a free-standing (100) slab of tetragonal (P42/nmc) Hf₀.₅Zr₀.₅O₂ with 8 cation layers (indices based on a 3.6 × 3.6 × 5.2 Å unit cell, layered Hf/Zr ordering, 5 adsorbed H₂O per face, 37 Å² surface cell) was studied in one-shot HSE06 on r²SCAN+rVV10 orbitals and geometries (remark: not checked against measurements), where its energy relative to the bulk monoclinic (P21/c) phase and free H2O at 0 K equals -48.7 meV per cation and its energy of the crystal that it was cut from relative to the bulk monoclinic (P21/c) phase equals 125.5 meV per cation.

an unsupported 6-cation-layer ZrO₂ (100) slab cleaved from the centrosymmetric orthorhombic Pbcn phase (indexing cell 5.0 Å × 5.6 Å × 5.2 Å, H₂O uptake of 2 per 29 Å² per side) was studied in HSE06 on r²SCAN+rVV10 geometries (remark: not checked against measurements; the Pbcn crystal isn't quite a minimum), where its energy relative to the bulk monoclinic (P21/c) phase and free H2O at 0 K equals 118.1 meV per cation.

a free-standing (1̄01) slab of monoclinic (P21/c) HfO₂ with 8 cation layers (after adsorption of 4 H₂O per 35 Å² on each of the two surfaces) was studied in one-shot HSE06 on r²SCAN+rVV10 orbitals and geometries (remark: not checked against measurements), where its energy relative to the bulk monoclinic (P21/c) phase and free H2O at 0 K equals -103.6 meV per cation.